First-principles data

ωB97X-D3(BJ) run on the reactant complex of the gas-phase reaction Al(CH3CH(CH3)O)(CH3)2 + Si(OH)(OSiH3)3 → Al(CH3CH(CH3)O)(CH3)(OH) + Si(CH3)(OSiH3)3, singlet; second reactant: a molecular model of a lone silanol; surface modeled: silica finished: d(Si–C) for the bond formed by the reaction = 4.27 Å, Mayer bond order (MBO) of the Si–C bond created during the reaction = 0.00
ωB97M-V/SMD//B3LYP-D4 with 12 explicit outer waters run on aqueous-phase [Cu(C3H5O3)(H2O)4]+, octahedral, doublet, ligand bound by 1 alcohol OH and 1 carboxyl O, protonated at coordinated alcohol O; ligand, in any protonation state: L-lactate finished: total IAO charge of the explicit outer hydration shell = 0.34 e
HSE06 at r2SCAN's lattice run on ordered Hf0.5Zr0.5O2 (space group Pc), magnesium on the hafnium site adjacent to the hydrogen interstitial, polar orthorhombic phase, Hf and Zr in alternate (001) planes, charge -1, C1 symmetry, local vibrational mode: the highest of 2, mainly a stretch of O-H finished: harmonic frequency ω = 3709 cm-1
r2SCAN+rVV10 run on (10-10) surface of AlN with one OH group bound to each outermost aluminum atom and one hydrogen atom to each outermost nitrogen atom, Cl atom (bonded to Hf; one of 4 alike) of intact adsorbed HfCl4, adsorbate coverage of 1.08 per nm² (remark: the surface is metastable, as it has a lower form) finished: Cl–Hf bond length = 2.35 Å, vertical offset Δz from the highest non-H atom of the pre-adsorption surface = 3.1 Å
LAK + Landauer transport run on copper on the Ni sublattice at the Σ3 (111)[1-10] symmetric tilt grain boundary in NiAl with the CsCl structure, boundary loaded with 1.76 solute atoms per nm² (remark: the same calculation in r2SCAN missed its lab check on pure metals' clean boundaries; may not be converged) finished: change in specific resistance relative to the clean grain boundary = 0.012 fΩ m², resistance-area product = 0.730 fΩ m², R̄ = 44.0 %, Landauer conductance per unit cross-sectional area = 0.6035 ×10¹⁵ S/m²
r2SCAN run on substitutional O_N in a TiN(111)/o-Hf0.5Zr0.5O2/TiN(111) stack, 3.5 Å into the electrode, measured from interface 1, bonded to 6×Ti, 6.3×10¹³/cm² (remark: one site in one model; the oxide holds a little charge at the Fermi level; only its sign was checked against measurements) finished: ΔΦB,n (> 0 when the effective work function increases) = 0.00 eV
r2SCAN run on a-In-Zn-O (cation ratio In:Zn = 1:3), O atom (bonded to 4 Zn at 1.94 to 2.32 Å), undefected host, quenched structure no. 4 (remark: such values missed their lab check; a learned potential made the glass) finished: C_Q(¹⁷O) = -2.14 MHz, EFG tensor asymmetry = 0.50
r2SCAN with HSE06 band edges run on zinc-blende Ge0.5Si0.5, argon interstitial, dopant-favourable growth limit, μ_Ar − μ_Ar(elemental) = 0 eV (remark: a lower state may be missing; not checked against measurements) finished: charge-state 0 formation energy (EF at the VB maximum) = 5.88 eV, defect formation energy with EF halfway between the VBM and CBM = 5.88 eV
r2SCAN ΔSCF on r2SCAN+rVV10 geometries run on bare Cu(111), C atom (in CO; bonded to O, and to 3 Cu of the surface) of reacted Fe(CO)5 (split into C4FeO4 (on Cu) and CO (on Cu)), coverage 1.14 per nm² (remark: not checked against measurements; other products may be lower) finished: core-level C 1s binding-energy shift (relative to C bonded to O and Fe in gaseous Fe(CO)5, the mean over its unlike such atoms, after adding the adsorbate-free surface's work function) = -3.45 eV, initial-state part of the C 1s shift (relative to C bonded to O and Fe in gaseous Fe(CO)5, the mean over its unlike such atoms, after adding the adsorbate-free surface's work function) = -0.01 eV, final-state (screening) part of the C 1s shift (relative to C bonded to O and Fe in gaseous Fe(CO)5, the mean over its unlike such atoms, after adding the adsorbate-free surface's work function) = -3.44 eV
CCSD(T)//ωB97X-D3(BJ) run on reaction TiHCl3(g) + e⁻ → TiCl3(g) + H⁻(g) (remark: not checked against measurements; some of this molecule's thresholds have a large triples correction) finished: thermochemical threshold at 0 K = 1.54 eV
transition-state theory on optB88-vdW//r2SCAN+rVV10 run on a-SiO2 with an OH site density of 4.1 sites/nm², phenol adsorbed, 10 Pa gas pressure, 1.45 nm² cell (remark: not checked against measurements; one patch of a glass that a learned potential made; the reference surface relaxed to a lower form; the slab has a lower form) finished: log10 θeq of the intact molecule at 250 °C, neglecting reactions = -2.1
HSE06 ΔSCF on r2SCAN geometries run on a-Ga2O3, random atom, defects: none (remark: not checked against measurements; a learned potential made the glass) finished: mean O 1s core-level binding-energy shift over 32 sites (relative to the O mean in the defect-free film) = -0.02 eV, lowest of 32 site-resolved oxygen 1s binding-energy shifts, with the oxygen mean in the defect-free film taken as zero = -1.11 eV, Eb(O 1s, highest of 32 sites) − Eb(O 1s, defect-free film mean) = 0.56 eV, 1σ width of the O 1s core-level shift (CLS) distribution for 32 sites = 0.41 eV, average O 1s binding energy shift of the 28 O atoms coordinated by 3 Ga, with respect to the O average in the defect-free film = -0.02 eV, average O 1s binding energy shift of the 4 O atoms coordinated by 4 Ga, with respect to the O average in the defect-free film = -0.03 eV